t-hafnium oxide
functional: r2SCAN
energy offset between the first and second valence bands: 0.00 eV